DFT results

HSE predicts that a substitutional arsenic impurity at the nitrogen site in α-N₄Si₃ (space group P31c) (on the 6c site with 3 Si neighbours at a mean 1.73 Å) (remark: this charge state isn't settled) has an As–Si nearest-neighbour bond length for charge -2 of 2.14 Å, a magnitude of the As displacement from its lattice site for defect charge -2 of 0.62 Å, an As–Si nearest-neighbour bond length for charge -4 of 2.34 Å and a magnitude of the As displacement from its lattice site for defect charge -4 of 2.05 Å.